Calculated properties

## C2GdKO6 (C2/c)
r2SCAN meta-GGA results
mean K on-site force constant: 38 N/m
mean Gd on-site force constant: 224 N/m
mean C on-site force constant: 897 N/m
mean O on-site force constant: 389 N/m

## AsCuS4Sn (Imma), negative charge carriers (e⁻)
r2SCAN+SOC results
remark: The undoped crystal's own electrons and holes change the coefficient by 10 μV/K or more up to 10¹⁹ per cm³ at 600 K and up to 10²⁰ at 900 K, and the second set's often at heavier doping and lower temperature too. Those values hang on the gap, and on giving electrons and holes the same relaxation time. r2SCAN usually makes a gap too narrow. HSE06 gives these bands a gap of 0.66 eV
Seebeck coefficient S at T = 300 K and doping concentration 1e+18 cm⁻³: -374 μV/K
Seebeck coefficient S at T = 300 K and doping concentration 1e+19 cm⁻³: -216 μV/K
Seebeck coefficient S at T = 300 K and doping concentration 1e+20 cm⁻³: -116 μV/K
Seebeck coefficient S at T = 300 K and doping concentration 1e+21 cm⁻³: -22 μV/K